Simulation summary

## Ca2Sn2Si3O12 in I41/acd
r²SCANh results
net magnetization: 0.00 Bohr magnetons per atom

## monoclinic La3YO6 in Pm, #6
DFT-r2SCAN results
electron effective mass m*: 1.73 m₀

## NaSn in I41/acd
DFT-r2SCAN results
E_f: -0.26 eV atom⁻¹
experiment: formation enthalpy = -12 kcal/mol (298 K)

## Sr2CaF6 in P-3m1
DFT-r2SCAN results
mass density: 3.98 g/cm3
E_hull (compound itself excluded from the hull): 12 meV/atom
cohesive energy (E_coh): 5.45 eV atom⁻¹

## TlNO3 in Pnma
DFT-r2SCAN results
electronic part of the relative permittivity (εel): 3.41

## rhombohedral Fe4Rh in R-3m, #166
DFT-r2SCAN results
mass density: 8.70 g/cm3
cohesive energy (E_coh): 4.94 eV atom⁻¹
N(EF): 0.385 per eV per atom

## rhombohedral CsPdF3 in R-3m, #166
DFT-HSE06 results
net magnetization: 0.20 Bohr magnetons per atom

## hexagonal U3O8
r²SCAN+rVV10 results
mass density: 8.50 g/cm3
E_hull (compound itself excluded from the hull): -2 meV/atom
cohesive energy (E_coh): 7.15 eV atom⁻¹
N(EF): 0.50 per eV per atom
experiment: U3O8 (Amm2): density = 8.3 g/cm³ (298 K)

## monoclinic Na4Lu3FeO8 in C2/m, #12, double counting: following, kelvin: 600
PBEsol+DMFT at 600 K results
smaller of the magnetic-ion shares of the valence and conduction band edge states in DMFT, taken as 0 when no gap exists or a wide band sets it: 36 %

## PdPt3S4 in P42/m
HSEsol results
calculated VBM–CBM gap: 1.30 eV

## rhombohedral Mg5Tl in R3, #146
DFT-r2SCAN results
mass density: 3.84 g/cm3
E_hull (compound itself excluded from the hull): 50 meV/atom
cohesive energy (E_coh): 1.76 eV atom⁻¹
N(EF): 0.40 per eV per atom

## monoclinic SnBr2 in C2/m, #12
rVV10 results
net magnetization: 0.00 Bohr magnetons per atom

## FeSi-type CrGe, spin-restricted
DFT-r2SCAN results
average volume per atom: 13.1 Å³/atom

## monoclinic Tl3Fe5O9 in C2, #5
DFT-r2SCAN results
energy gain of noncollinear order over the lowest collinear state: 0.0 meV per magnetic atom
noncollinear stabilization energy with the crystal structure held fixed: 0.0 meV per magnetic atom
stabilisation energy of non-coplanar magnetic order with respect to the lowest-energy planar or collinear order: 0.0 meV per magnetic atom
energy lowering from the trial's own spin structure to the most stable one found, whether collinear or non-collinear: 0.0 meV per magnetic atom
net magnetic moment per magnetic atom with unconstrained spin directions: 0.00 μ_B
net magnetization after relaxing the spin orientations: 0.00 T

## hexagonal WB in P-6m2, #187
DFT-PBE results
net magnetization: 0.00 Bohr magnetons per atom

## cubic Fe2CoNi in Fm-3m, #225
DFT-PBE results
largest local moment: 2.80 μ_B
volume magnetization μ0M: 2.03 T
Fermi-level spin polarization magnitude: 82 %
energy of the lowest non-ferromagnetic order relative to the ferromagnetic state: 105 meV per magnetic atom